According to r2SCAN molecular dynamics, one impact of a neutral 25 eV Ar atom on α-cristobalite SiO$_2$(101) with 4.9 × 10¹⁴ Cl atoms/cm² (incident along the normal, on a line that passes 1.52 Å from Cl 1.5 Å above the top and 1.48 Å from Si 0.5 Å below the top, slab at 0 K, depths below the host's highest atom, negative above it) (remark: one trajectory, not a mean) has a nearest-neighbor distance of the projectile at t = 1.2 fs of 3.70 Å, a nearest-neighbor distance of the projectile at t = 7.1 fs of 3.12 Å, a nearest-neighbor distance of the projectile at t = 13 fs of 2.58 Å, a nearest-neighbor distance of the projectile at t = 19 fs of 2.14 Å, a nearest-neighbor distance of the projectile at t = 25.3 fs of 1.95 Å and a nearest-neighbor distance of the projectile at t = 26.7 fs of 1.96 Å. According to r2SCAN+rVV10, Ni_4 cluster on TiN(111) with F at 100% of the next-layer N sites (lowest heaped or upright form) (remark: an idealized termination) has a minimum Ni-Ni interatomic distance in the cluster of 2.24 Å, a nearest-neighbour distance to surface F of 2.00 Å, a cluster net charge from Bader analysis of 0.81 e, a cluster net spin magnetic moment from Hirshfeld analysis of 3.2 μ_B and an E$_{adh}$, frozen free-cluster reference (positive = bound) of 1.59 eV. At the r2SCAN meta-GGA level, the Sr$_\text{Hf}$-Nb$_\text{Hf}$ complex in m-hafnium oxide (charge -1, atom: Nb with 7 O at 1.87 to 2.29 Å, part of the defect) shows a net Bader charge on Nb in the ground state of 2.80 e. According to LAK on r2SCAN geometries, an O atom (bonded to 4 Zn; 3.19 Å from the defect) at an O vacancy with one H 2.2 Å away (charge -1; as H on metal; the missing O was bonded to 4 Zn; the metals nearest to the vacant site are Zn at 1.6 Å, Zn at 1.6 Å, Zn at 1.9 Å, Zn at 2.3 Å and Zn at 3.4 Å) in amorphous indium zinc oxide with an atomic In:Zn ratio of 1:5 (remark: such values missed their lab check; a learned potential made the glass; it may ionize in a larger cell; metals trap two of the electrons, and in HSE06 such forms are almost never as stable as charge +1) has a ¹⁷O C_Q of 1.53 MHz. According to rev-vdW-DF2, AlCl2I adsorbed on Al-terminated D023-ZrAl3(110) has an adsorption-induced change in zero-point energy of 0 eV, a Bader net charge Q$_{ads}$ of -1.28 e, a change in work function due to adsorption of one adsorbate per 1.47 nm² of 0.30 eV and a highest harmonic wavenumber of the adsorbate of 374 1/cm. At the HSE06 hybrid DFT level, In_ad on free-standing ML GaSe (remark: such sites, shapes and spins missed their lab check) shows an In atom height h relative to the outer atomic plane of the sheet at charge 0 of 2.32 Å, a Bader charge of the In atom in charge state 0 of 0.57 e, a spin magnetic moment per supercell, charge state -1 of 0.0 μ_B, a nearest-neighbour In–Se distance in charge state -1 of 2.89 Å, an In atom height h relative to the outer atomic plane of the sheet at charge -1 of 2.22 Å and a Bader charge of the In atom in charge state -1 of 0.57 e. At the r2SCAN meta-GGA level, Be impurity in tungsten (W) (Im$\bar{3}$m, no. 229) (remark: this method missed its lab check on differences between solutes) shows an equilibrium vacancy-mechanism diffusion activation energy Q, measured from its lowest-energy site of 5.41 eV. At the RPBE//rev-vdW-DF2 level, the reaction Al(acac)Cl2* → Al(acac)Cl* + Cl* on Al-terminated NiAl(100) (acac: acetylacetonate) (remark: an adsorbate has partly split) shows a reaction barrier measured from the adsorbed reactant of 0.06 eV. According to ωB97M-V/SMD//B3LYP-D4, OH⁻-mediated In–O bond cleavage in the In(OH)$_2$(H$_2$O)-OSi(OH)$_3$ cluster model of indium silicate in aqueous solution (3 further explicit waters, etchant at 1 mol/L, hydrolysis) (remark: this method missed its lab check; includes the metal's uptake of water; the metal may hold too few waters; forms with a further bridge, which can be much lower, were left out) has a Gibbs energy ΔG of the post-reactive complex relative to the reactants at infinite separation (25 °C) of -48.7 kJ/mol. According to r2SCAN meta-GGA, Sb diffusion via vacancies in titanium silicon carbide (Ti$_3$SiC$_2$) (P6$_3$/mmc, no. 194) (on Si's site, paired with a vacancy of Si) has a Bader charge on Sb in the most stable configuration of -1.04 e, a local magnetic moment on Sb in the most stable configuration of 0 μ_B, a defect-induced volume change upon relaxation, lowest-energy state of 7.3 Å³, a shortest Sb-Ti distance in the lowest-energy state of 2.70 Å and a shortest Sb-Si distance in the lowest-energy state of 3.08 Å. At the r2SCAN meta-GGA level, Tc incorporated on the Zn sublattice in wurtzite ZnO (P6₃mc, No. 186) (net magnetization 3 μB (q = +2), 4 μB (q = +1), metastable geometry for q = +2) (remark: such barriers missed their lab check, and real ones can be far lower) shows a classical hole-capture energy barrier from the crossing of the configuration-coordinate curves, initial charge +1 of 0.01 eV. According to TASK on r2SCAN geometries, Si$_3$Ge (P-4m2) with a substitutional Bi concentration of 1.9×10²⁰/cm³ (1.56% of Ge lattice sites) (ordered alloy, periodic array of neutral dopants, at the undoped r2SCAN lattice, no spin-orbit coupling) (remark: not checked against measurements) has a Fermi energy measured from the bottom of the conduction band for rigid filling of the undoped host bands with as many electrons of 0.267 eV and an electronic density of states at E$_F$ from the undoped band structure, rigidly filled with the same number of conduction electrons of 1.8e+21 per eV per cm³. At the RPBE on rescaled r2SCAN geometries level, S trapped at a vacancy of N in Ti2N (P42/mnm) (S next to 6 Ti) (remark: not checked against measurements; the lowest interstitial has a host atom off its site, which may take a high barrier to reach; in the undisturbed crystal it would dissolve less, bind to vacancies more strongly and perhaps move faster) shows an interstitial S–vacancy binding energy without zero-point correction (positive = attractive) of 1.88 eV and a S–vacancy binding energy (relative to interstitial S, positive for attraction, with r2SCAN ZPE correction) of 1.88 eV. At the LAK ΔSCF on r2SCAN geometries level, an O atom (of a hydroxyl; neighbours In at 2.14 Å (which has 5 O), In at 2.20 Å (6 O); H at 1.001 Å; 1.0 Å from the defect) at interstitial H (charge -1; as a hydroxyl; nearest metals Ga at 2.3 Å, In at 2.3 Å, In at 2.6 Å, In at 2.9 Å and Ga at 2.9 Å) in In-Ga-Zn oxide (amorphous, 3:2:1 metal atomic ratio) (remark: a learned potential made the glass; it may ionize in a larger cell; metals trap two of the electrons, and in HSE06 such forms are almost never as stable as charge +1; without the cell's charged background, about 0.2 eV higher per unit of positive charge) shows a ΔE$_B$(O 1s) with respect to the pristine-film O average of 0.51 eV. According to ωB97X-D3(BJ), the homogeneous gas-phase protolytic reaction between WO(CH$_3$O)F$_3$ and CH$_3$OH producing WO(CH$_3$O)$_2$F$_2$ and HF has a ΔS$_r$(T = 298 K, P = 1 bar) of -24.2 J/(mol K) and a ΔZPE_rxn of -5.7 kJ/mol. At the HSE06-D3(BJ)//r2SCAN+rVV10 level, the reaction HCl(g) → Cl* + H* (dissociative adsorption) at the two atoms of one dimer (bare As and bare As) on clean InAs(001)-β2(2×4) (the dimer is a top one, 2.96 nm² cell) (remark: not checked against measurements) shows an E$_{ads}$ of the unreacted molecule (negative = bound) of -0.38 eV and an energy change on going from the separated reactants to the product of 0.51 eV. At the HSE06 hybrid DFT level, oxygen-vacancy–nitrogen complex near the interface of an amorphous SiO$_2$ film on amorphous InGaZnO$_4$ (0.3 Å into the amorphous SiO2 from interface 1) (remark: one site in one model; the defect moves or rebonds away from this site; its depth differs with its charge; this method missed its lab check) shows an isotropic part of the 14N hyperfine tensor at the atom with the largest spin, charge state +4 of 46.7 MHz. According to HSE06 on r2SCAN+rVV10 geometries, polar orthorhombic (Pca21) Hf0.5Zr0.5O2 with Ba on 3.12% of the cation sites and compensating vacancies on 1.56% of the O sites ((001) film at 0% biaxial strain, one quasi-random Zr16Hf15BaO63 cell, uniform polarization reversal with oxygen crossing the cation planes, through Pbcm) (remark: not checked against measurements) has a ΔE$_{sw}$ (switching barrier) of 174.2 meV per formula unit. At the HISS level, a La$_\text{Zr}$ center in ordered Hf$_{0.5}$Zr$_{0.5}$O$_2$ (Pc, no. 7) (net spin 2 μB at charge +1 and 1 μB at charge 0) (remark: the same atoms are lower as another defect; such values missed their lab check) shows a PL FWHM (0 K, electron capture, initial charge +1) of 0.58 eV. According to r2SCAN molecular dynamics, a recoiling Al atom in AlSb (F-43m) (bonded to 4 Sb, 144-atom cell at 0 K, kicked along [0.27 -0.77 1], 48° from pointing at a bonded neighbour, on a line that passes 1.1 Å from the Al atom 4.2 Å ahead, one trajectory after a recoil of 9.95 eV) has a ΔE$_{pot}$ at 405.86 fs (relative to the pristine crystal) of 7.05 eV and a ΔE$_{pot}$ at 610.39 fs (relative to the pristine crystal) of 6.52 eV. At the r2SCAN meta-GGA level, the 14 O atoms (those within 4 Å of the defect) at an O vacancy holding one H (charge -1; as H on metal; the missing O was bonded to 3 Ga; nearest metals Ga at 1.9 Å, Ga at 2.0 Å, Ga at 2.5 Å, Ga at 2.9 Å and Zn at 3.0 Å) in amorphous Ga-Zn oxide (Ga:Zn = 5:1) (remark: not checked against measurements; a learned potential made the glass; metals trap two of the electrons; includes a lasting rearrangement of the glass; without the cell's charged background, about 0.2 eV higher per unit of positive charge) shows an average initial-state O 1s core-level binding energy shift relative to the same atoms in the defect-free structure of -0.21 eV. At the r2SCAN+rVV10 on rescaled r2SCAN geometries level, one F atom captured by the P monovacancy in molybdenum phosphide (MoP) (P$\bar{6}$m2, no. 187) (F next to 6 Mo and 1 P, including the vacancy's formation, F taken from F2 gas, removed P referred to the pure element) (remark: not checked against measurements) shows a solution energy E$_{sol}$ excluding zero-point energy of 1.00 eV and an E$_{sol}$ incl. r2SCAN ZPE of 1.01 eV. At the r2SCAN ΔSCF on HSE06 geometries level, an O atom (bonded to 1 Al at 1.74 Å and 1 Zr at 1.89 Å with an angle of 127°; bonded to the added Al; 0.5 Å into the orthorhombic Hf0.5Zr0.5O2 from the interface) at an O vacancy with 2 Al in place of Hf and Zr beside it (charge 0; 1.1 Å into the orthorhombic Hf0.5Zr0.5O2 from the interface) in a stack of orthorhombic Hf0.5Zr0.5O2(100) on amorphous SiO2 (remark: atoms' shifts narrowly missed their lab check; one small model of the interface; the alloy is an ordered stand-in) shows an O 1s binding energy shift with respect to the same atom without the defect of -0.25 eV. According to binary-encounter-Bethe (BEB) theory on Hartree-Fock orbitals with an ωB97M-V threshold, gaseous AlF3(CO) (name: carbonyltrifluoroaluminium) (remark: this method missed its lab check; its ionization threshold is unsure) has a peak total electron-impact ionisation cross-section of 7.18 Å².